With r2SCAN + Landauer transport, we obtain for B at the symmetric tilt GB in hcp Ru with boundary plane (10-11) and tilt axis [1-210] (interstitial, 7.6 solute atoms/nm²) (remark: this method missed its lab check on pure metals' clean boundaries; the solute changed the boundary's structure; may not be converged) a ΔγGB (specific resistance change from the clean GB) of 0.254 fΩ m², an area-specific resistance of 0.539 fΩ m², an electron reflection coefficient R (mean) of 46.6 % and an area-normalized Landauer conductance of 0.8658 ×10¹⁵ S/m².
Calculations on W-doped Σ5 (210)[001] symmetric tilt grain boundary in fcc Rh (sitting substitutionally on Rh positions, solute excess counted as 1.24 solute atoms per nm²) with r2SCAN + Landauer transport (remark: this method missed its lab check on pure metals' clean boundaries; may not be converged) yield a ΔγGB (specific resistance change from the clean GB) of 0.053 fΩ m², an area-specific resistance of 0.362 fΩ m², an electron reflection coefficient R (mean) of 46.0 % and an area-normalized Landauer conductance of 1.272 ×10¹⁵ S/m².
Calculations on O at the asymmetric 35.4° grain boundary (1 -4 1)/(-11 -4 5) (Σ27) in bcc Mo (lowest arrangement found, 1.58 solute atoms per nm²) with r2SCAN + Landauer transport (remark: this method missed its lab check on pure metals' clean boundaries; the solute changed the boundary's structure) yield a ΔγGB (specific resistance change from the clean GB) of 0.109 fΩ m², an area-specific resistance of 1.05 fΩ m², a mean electron reflection probability for incidence from the (1 -4 1) grain of 56.6 %, a mean electron reflection probability for incidence from the (-11 -4 5) grain of 55.9 % and an area-normalized Landauer conductance of 0.5338 ×10¹⁵ S/m².
Calculations on the fcc Cu Σ3(111)[1-10] symmetric tilt GB (coherent twin) with Cl solute (sitting substitutionally on Cu positions, solute excess counted as 1.51 solute atoms per nm²) with r2SCAN + Landauer transport (remark: this method missed its lab check on pure metals' clean boundaries; the solute hardly binds there; the solute's site lies off the boundary plane; may not be converged) yield a ΔγGB (specific resistance change from the clean GB) of 0.232 fΩ m², an area-specific resistance of 0.258 fΩ m², an electron reflection coefficient R (mean) of 22.3 % and an area-normalized Landauer conductance of 0.8666 ×10¹⁵ S/m².
With LAK + Landauer transport, we obtain for Σ3 (112)[1-10] symmetric tilt grain boundary of CsCl-structured NiAl with substitutional S on Ni sites (4.98 solute atoms/nm²) (remark: the same calculation in r2SCAN missed its lab check on pure metals' clean boundaries; may not be converged) a ΔγGB (specific resistance change from the clean GB) of 1.58 fΩ m², an area-specific resistance of 1.89 fΩ m², an electron reflection coefficient R (mean) of 66.4 % and an area-normalized Landauer conductance of 0.3510 ×10¹⁵ S/m².
With PBEsol + Landauer transport, we obtain for Si solutes at the symmetric Σ11 (113)[1-10] tilt boundary in fcc Ir (sitting substitutionally on Ir positions, solute excess counted as 2.72 solute atoms per nm²) (remark: the same calculation in r2SCAN missed its lab check on pure metals' clean boundaries; may not be converged) a ΔγGB (specific resistance change from the clean GB) of 0.186 fΩ m², an area-specific resistance of 0.465 fΩ m², an electron reflection coefficient R (mean) of 48.8 % and an area-normalized Landauer conductance of 1.050 ×10¹⁵ S/m².
With r2SCAN + Landauer transport, we obtain for interstitial F at the Σ5 (210)[001] symmetric tilt grain boundary in L12 Al3Sc (0.89 solute atoms per nm²) (remark: this method missed its lab check on pure metals' clean boundaries) a ΔγGB (specific resistance change from the clean GB) of 0.26 fΩ m², an area-specific resistance of 1.80 fΩ m², an electron reflection coefficient R (mean) of 50.9 % and an area-normalized Landauer conductance of 0.2825 ×10¹⁵ S/m².